{"formula": "LiRh₂As", "sg": "Fm3̄m, no. 225", "case": "(110) surface, t_film = 4.1 Å", "xc": "DFT (r2SCAN)", "DOS near E_F (about ±0.2 eV) [states/eV per atom]": 0.645}
{"formula": "C49 titanium disilicide", "case": "(001) surface, t_film = 3.6 Å", "xc": "BLYP", "DOS near E_F (about ±0.2 eV) [states/eV per atom]": 0.763}
{"formula": "NiAgAl₂", "sg": "R3̄m, no. 166", "case": "(112̄0) surface, t_film = 7.0 Å", "xc": "DFT-PBEsol", "DOS near E_F (about ±0.2 eV) [states/eV per atom]": 0.618}
{"formula": "AgCuNiSn", "sg": "F4̄3m, no. 216", "case": "(110) surface, t_film = 4.4 Å", "xc": "DFT (LDA)", "DOS near E_F (about ±0.2 eV) [states/eV per atom]": 0.599}
{"formula": "Ta2CS", "sg": "R-3m", "case": "(11-20) surface, 8.1 Å film", "xc": "DFT (r2SCAN)", "DOS near E_F (about ±0.2 eV) [states/eV per atom]": 0.489}
{"formula": "PtAuSn₈", "sg": "C222, no. 21", "xc": "WC", "DOS near E_F (about ±0.2 eV) [states/eV per atom]": 0.388}
{"formula": "eta-AuSn₄", "sg": "Ccce, no. 68", "xc": "DFT-PBEsol", "DOS near E_F (about ±0.2 eV) [states/eV per atom]": 0.419}
{"formula": "beta-brass (CuZn)", "sg": "Pm3̄m, no. 221", "case": "(110) surface, t_film = 10.3 Å", "xc": "DFT-PBE", "DOS near E_F (about ±0.2 eV) [states/eV per atom]": 0.304}